Computed values

Formula & Case & Theory & Remark & Result \\
\hline
an isolated pair of neutral Te and Cs atoms & lowest electronic state found & scalar-relativistic r2SCAN & - & highest occupied orbital energy (1.4 Å apart) -1.88 eV; highest occupied orbital energy (1.5 Å apart) -2.47 eV; highest occupied orbital energy (1.6 Å apart) -2.45 eV; highest occupied orbital energy (1.8 Å apart) -2.41 eV; highest occupied orbital energy (2 Å apart) -2.52 eV; highest occupied orbital energy (2.2 Å apart) -3.23 eV \\
N DB with three Ga back bonds near the Si3N4/GaN interfaces on the polar faces & 0.8 Å into the GaN from interface 2, the N face, (000-1), of GaN against Si3N4, total charge 0, reaction: N-H + H′2 → N-H′ + HH′ & HISS + transition-state theory with a kT/h prefactor & one path at one site in one model; an end point may not be fully relaxed; more than one step, with one saddle converged; not checked against measurements & log10 of the zero-point-corrected reverse rate per second (at 125 °C) 1.4; log10 of the zero-point-corrected reverse rate per second (at 400 °C) 6.3 \\
bare Ru(0001) surface & reaction [C7H5O]* + Ru(tmm)(CO)3 → [C7H5O]Ru(tmm)(CO)2* + CO (Ru(tmm)(CO)3 = tricarbonyl(trimethylenemethane)ruthenium) at a full inhibitor layer of benzaldehyde (bound by benzaldehyde → C7H5O* + ½ H2; 2.5 per nm²), 1.57 nm² slab cell, gas phase at 10 Pa & transition-state theory on optB88-vdW//r2SCAN+rVV10 & not checked against measurements; with estimated vibrations & Arrhenius activation energy of desorption of the gaseous product (250 °C) 0.28 eV; log10 of the rate constant of desorption of the gaseous product in s⁻¹ (250 °C) 11.9 \\
trigonal SrGe2 & r2SCAN-relaxed structure & r2SCAN with spin–orbit coupling + Boltzmann transport with a constant mean free path & the same calculation in r2SCAN missed its lab check; the mean Hall coefficient's sign depends on the scattering that is assumed; so anisotropic that a polycrystal's value can lie far from the mean & ordinary weak-field Hall coefficient at 295 K (negative if electron-like) (field along a) -6.82 ×10⁻¹⁰ m³/C; ordinary weak-field Hall coefficient at 295 K (negative if electron-like) (field along c) -19.1 ×10⁻¹⁰ m³/C; ordinary weak-field Hall coefficient at 295 K (negative if electron-like) (averaged over directions) -10.9 ×10⁻¹⁰ m³/C \\